Computed values

According to DFT (r2SCAN), Ba<sub>24</sub>Zr<sub>5</sub>MoO<sub>36</sub> (space group P-3, #147) has an incompressibility of 84 GPa.
At the HSE06+D3 level, RuSeS (space group P2<sub>1</sub>3, #198) shows a computed energy band gap of 1.58 eV.
At the DFT (r2SCAN) level, the (11-20) surface of ZrTaN (space group P3m1) shows a work function of 3.23 eV.
At the the study of a defect (r²SCAN+rVV10, against HSE06's band edges) level, Li<sub>i</sub> in Sr<sub>4</sub>Bi<sub>2</sub>O (space group I4mm, #107) shows an E<sub>form</sub> (mid-gap Fermi level, growth conditions favoring the defect) of -0.11 eV and a formation energy of the interstitial with the Fermi level at midgap, referenced to the pure element of -0.11 eV.